First-principles data

Ru(0001), with a quarter layer of O in hcp hollows (2×2), Cl atom (bonded to 3 Ru of the surface; one of 2 alike) of reacted GaCl3 (split into ClGa (on Ru) and 2 × Cl (on Ru)), coverage 0.99 per nm² by PBEsol ΔSCF on r2SCAN+rVV10 geometries (remark: its lab check passed, but had no case like this; other products may be lower) => chlorine 2p3/2 electron binding energy below the Fermi level after calibration against a single experimental peak 198.76 eV
amorphous SiO2 with 4.1 OH groups/nm², Cl atom (in ClZr; bonded to Zr) of the adsorbed product of the step O-H* + (O)2ZrCl2* → (O)3ZrCl* + HCl (earlier: ZrCl4 binds at O-H and loses Cl as HCl, then the grafted group loses Cl as HCl to another O-H), coverage 0.69 per nm² by r2SCAN ΔSCF on r2SCAN+rVV10 geometries (remark: its lab check passed, but had no case like this; one small patch, and a learned potential made the glass; the surface is metastable, as it has a lower form; the product may have lower forms) => Cl 2p3/2 core-level binding energy (CLBE, from the surface's pre-adsorption vacuum level, aligned to one measured peak) 205.04 eV
(2×2) phase of fcc-site O on Ir(111) at 1/4 ML coverage, Cl atom (in Cl3Si; bonded to Si; one of 2 alike) of reacted SiCl4 (split into Cl3Si (on Ir and O) and Cl (on Ir)), coverage 0.98 per nm² by RPBE ΔSCF on r2SCAN+rVV10 geometries (remark: its lab check passed, but had no case like this; other products may be lower) => chlorine 2p3/2 electron binding energy below the Fermi level after calibration against a single experimental peak 199.40 eV
bare Rh(111), Cl atom (bonded to 3 Rh of the surface; one of 4 alike) of reacted GeCl4 (split into Ge (on Rh) and 4 × Cl (on Rh)), coverage 1.01 per nm² by r2SCAN ΔSCF on r2SCAN+rVV10 geometries (remark: its lab check passed, but had no case like this; other products may be lower) => chlorine 2p3/2 electron binding energy below the Fermi level after calibration against a single experimental peak 198.59 eV
(110) surface of molybdenum with a 2×1 superstructure of oxygen in threefold hollows at half-monolayer coverage, Cl atom (in Cl4Ta; bonded to Ta, and to 2 Mo of the surface) of reacted TaCl5 (split into Cl4Ta (on Mo and O) and Cl (on Mo)), coverage 0.89 per nm² by PBEsol ΔSCF on r2SCAN+rVV10 geometries (remark: its lab check passed, but had no case like this; other products may be lower) => chlorine 2p3/2 electron binding energy below the Fermi level after calibration against a single experimental peak 199.03 eV
clean Co(0001) surface, Cl atom (bonded to 3 Co of the surface; one of 2 alike) of reacted MoOCl4 (split into Cl2MoO (on Co) and 2 × Cl (on Co)), coverage 1.19 per nm² by PBEsol ΔSCF on r2SCAN+rVV10 geometries (remark: its lab check passed, but had no case like this; other products may be lower) => chlorine 2p3/2 electron binding energy below the Fermi level after calibration against a single experimental peak 198.63 eV
clean (100) surface of silicon with p(2×2) ordering of buckled dimers, Cl atom (in Cl2Hf; bonded to Hf; one of 2 alike) of reacted HfCl4 (split into Cl2Hf (on Si) and 2 × Cl (on Si)), coverage 0.85 per nm² by r2SCAN ΔSCF on r2SCAN+rVV10 geometries (remark: its lab check passed, but had no case like this; other products may be lower) => Cl 2p3/2 core-level binding energy (CLBE, from the surface's pre-adsorption vacuum level, aligned to one measured peak) 204.11 eV
bare monoclinic HfO2(-111), Cl atom (bonded to 2 Hf of the surface) of reacted Si2Cl6 (split into Cl4Si2 (on Hf and O) and 2 × Cl (on Hf)), coverage 0.76 per nm² by PBEsol ΔSCF on r2SCAN+rVV10 geometries (remark: its lab check passed, but had no case like this; other products may be lower) => Cl 2p3/2 core-level binding energy (CLBE, from the surface's pre-adsorption vacuum level, aligned to one measured peak) 203.52 eV
clean (110) surface of NiAl, Cl atom (in Cl5Si2; bonded to Si; one of 5 alike) of reacted Si2Cl6 (split into Cl5Si2 (on Ni) and Cl (on Al and Ni)), coverage 1.08 per nm² by r2SCAN ΔSCF on r2SCAN+rVV10 geometries (remark: its lab check passed, but had no case like this; other products may be lower) => chlorine 2p3/2 electron binding energy below the Fermi level after calibration against a single experimental peak 199.77 eV
clean α-Al2O3(0001) surface, Cl atom (bonded to Al of the surface; one of 3 alike) of reacted PCl3 (split into P (on O) and 3 × Cl (on Al)), coverage 0.73 per nm² by HSE06 ΔSCF on r2SCAN+rVV10 geometries (remark: its lab check passed, but had no case like this; other products may be lower) => Cl 2p3/2 core-level binding energy (CLBE, from the surface's pre-adsorption vacuum level, aligned to one measured peak) 203.37 eV
bare MgO(100), Cl atom (bonded to Al, and to Mg of the surface; one of 2 alike) of intact adsorbed AlCl3, coverage 0.71 per nm² by r2SCAN ΔSCF on r2SCAN+rVV10 geometries (remark: its lab check passed, but had no case like this) => Cl 2p3/2 core-level binding energy (CLBE, from the surface's pre-adsorption vacuum level, aligned to one measured peak) 203.86 eV
GaN(0001), with three Cl for every four top Ga atoms, surface Cl atom (bonded to Ga; 0.2 Å below the surface's top heavy atom; one of 3 alike) by r2SCAN ΔSCF on r2SCAN+rVV10 geometries (remark: its lab check passed, but had no case like this; the slab has an unscreened polarization field) => Cl 2p3/2 photoelectron peak position on a vacuum-referenced binding-energy scale calibrated with one experimental line 204.82 eV
clean (100) surface of TiN, Cl atom (bonded to Si, and to Ti of the surface; one of 3 alike) of intact adsorbed SiHCl3, coverage 0.86 per nm² by PBEsol ΔSCF on r2SCAN+rVV10 geometries (remark: its lab check passed, but had no case like this; at best metastable, as a reacted form is lower) => chlorine 2p3/2 electron binding energy below the Fermi level after calibration against a single experimental peak 199.76 eV
bare RuAl(110), Cl atom (in Cl3W; bonded to W; one of 2 alike) of reacted WCl5 (split into Cl3W (on Al and Ru) and 2 × Cl (on Al and Ru)), coverage 1.00 per nm² by PBEsol ΔSCF on r2SCAN+rVV10 geometries (remark: its lab check passed, but had no case like this; other products may be lower) => chlorine 2p3/2 electron binding energy below the Fermi level after calibration against a single experimental peak 198.81 eV
(0001) face of beta-Si3N4 bearing 6.0 NH2 and 6.0 NH species per square nanometre, Cl atom (in Cl3Si; bonded to Si; one of 3 alike) of the adsorbed product of the step N-H* + SiCl4 → N-SiCl3* + HCl, coverage 0.67 per nm² by PBEsol ΔSCF on r2SCAN+rVV10 geometries (remark: its lab check passed, but had no case like this; the product may have lower forms) => Cl 2p3/2 core-level binding energy (CLBE, from the surface's pre-adsorption vacuum level, aligned to one measured peak) 204.52 eV
hydroxylated (0001) surface of wurtzite ZnO with 5.6 bridging OH groups per nm², Cl atom (in Cl3Zr; bonded to Zr, and to Zn of the surface; one of 2 alike) of the adsorbed product of the step O-H* + ZrCl4 → O-ZrCl3* + HCl, coverage 0.92 per nm² by r2SCAN ΔSCF on r2SCAN+rVV10 geometries (remark: its lab check passed, but had no case like this; the slab has an unscreened polarization field; the slab's own field lowers the top's lines by roughly 0.2 eV against the substrate's; the product may have lower forms) => Cl 2p3/2 core-level binding energy (CLBE, from the surface's pre-adsorption vacuum level, aligned to one measured peak) 201.87 eV
uncovered (111) face of CoSi2 with a terminal silicon–cobalt–silicon trilayer, Cl atom (in Cl2In; bonded to In, and to Si of the surface) of reacted InCl3 (split into Cl2In (on Co and Si) and Cl (on Co and Si)), coverage 0.91 per nm² by PBEsol ΔSCF on r2SCAN+rVV10 geometries (remark: its lab check passed, but had no case like this; other products may be lower) => chlorine 2p3/2 electron binding energy below the Fermi level after calibration against a single experimental peak 198.66 eV
Si0.5Ge0.5(100)-(2×1), with one H on each dimer atom, Cl atom (bonded to Al; one of 3 alike) of intact adsorbed AlCl3, coverage 0.82 per nm² by r2SCAN ΔSCF on r2SCAN+rVV10 geometries (remark: its lab check passed, but had no case like this; one random arrangement of the alloy) => Cl 2p3/2 core-level binding energy (CLBE, from the surface's pre-adsorption vacuum level, aligned to one measured peak) 203.83 eV
bare anatase-phase TiO2 (101) substrate, Cl atom (in ClMoO2; bonded to Mo, and to Ti of the surface) of the adsorbed product of the step MoO2Cl2 → MoO2Cl* + Cl*, coverage 0.86 per nm² by HSE06 ΔSCF on r2SCAN+rVV10 geometries (remark: its lab check passed, but had no case like this; the product may have lower forms) => Cl 2p3/2 core-level binding energy (CLBE, from the surface's pre-adsorption vacuum level, aligned to one measured peak) 205.26 eV
bare NiSi(010), in the setting Pnma, whose b is the shortest axis, Cl atom (in Cl3Si; bonded to Si, and to Ni of the surface) of reacted SiCl4 (split into Cl3Si (on Ni and Si) and Cl (on Si)), coverage 0.89 per nm² by RPBE ΔSCF on r2SCAN+rVV10 geometries (remark: its lab check passed, but had no case like this; the thin slab distorts; the surface is metastable, as it has a lower form; other products may be lower) => chlorine 2p3/2 electron binding energy below the Fermi level after calibration against a single experimental peak 199.51 eV
4H-SiC(0001) with a monolayer of OH (one on each top Si site), Cl atom (in ClMoO2; bonded to Mo) of the adsorbed product of the step O-H* + MoO2Cl2 → O-MoO2Cl* + HCl, coverage 1.02 per nm² by r2SCAN ΔSCF on r2SCAN+rVV10 geometries (remark: its lab check passed, but had no case like this; an idealized termination; the product may have lower forms) => Cl 2p3/2 core-level binding energy (CLBE, from the surface's pre-adsorption vacuum level, aligned to one measured peak) 203.33 eV
amorphous InGaZnO4 with 6.9 OH groups/nm², Cl atom (bonded to Ta, and to Zn of the surface) of intact adsorbed TaCl5, coverage 0.86 per nm² by PBEsol ΔSCF on r2SCAN+rVV10 geometries (remark: its lab check passed, but had no case like this; one small patch, and a learned potential made the glass; the surface is metastable, as it has a lower form; at best metastable, as a reacted form is lower; a bond of the surface opens) => Cl 2p3/2 core-level binding energy (CLBE, from the surface's pre-adsorption vacuum level, aligned to one measured peak) 203.68 eV
clean Al(111) surface, Cl atom (in Cl3Mo; bonded to Mo, and to Al of the surface; one of 3 alike) of the adsorbed product of the step MoCl4* → MoCl3* + Cl* (earlier: MoCl5 dissociates at its bond to Cl), coverage 0.91 per nm² by r2SCAN ΔSCF on r2SCAN+rVV10 geometries (remark: its lab check passed, but had no case like this; the product may have lower forms) => chlorine 2p3/2 electron binding energy below the Fermi level after calibration against a single experimental peak 198.76 eV
bare bixbyite In2O3(111), Cl atom (in ClMoO2; bonded to Mo) of the adsorbed product of the step MoO2Cl2 → MoO2Cl* + Cl*, coverage 0.56 per nm² by r2SCAN ΔSCF on r2SCAN+rVV10 geometries (remark: its lab check passed, but had no case like this; the product may have lower forms) => Cl 2p3/2 core-level binding energy (CLBE, from the surface's pre-adsorption vacuum level, aligned to one measured peak) 205.21 eV
clean (001) face of TiSi2 in the C54 structure, Cl atom (bonded to Ta, and to Ti of the surface; one of 4 alike) of intact adsorbed TaCl5, coverage 0.64 per nm² by PBEsol ΔSCF on r2SCAN+rVV10 geometries (remark: its lab check passed, but had no case like this; the thin slab distorts; the surface is metastable, as it has a lower form; at best metastable, as a reacted form is lower) => chlorine 2p3/2 electron binding energy below the Fermi level after calibration against a single experimental peak 198.70 eV
gaseous trichlorooxovanadium (VOCl3), Cl atom (bonded to V; one of 3 alike), isolated molecule by PBEsol ΔSCF on r2SCAN+rVV10 geometries (remark: its lab check passed, but lacked some of these elements) => Cl 2p3/2 photoelectron peak position on a vacuum-referenced binding-energy scale calibrated with one experimental line 206.24 eV, Cl 2p3/2 core-level shift with respect to H-bound Cl in gaseous HCl -1.15 eV